a shorted capacitor of monoclinic (P21/c) Hf0.5Zr0.5O2 (001) between Ni(001) electrodes (8 cation planes thick, ordered alloy, clamped to the polar phase's lattice, twofold axis a along the polar phase's long axis, fcc Ni strained to fit the film, abrupt single-domain model) was studied in PBEsol with a finer k-mesh on r2SCAN+rVV10 geometries (remark: not checked against measurements), where its change in the capacitor's total energy on going from the polar film to this phase equals -65 meV per formula unit.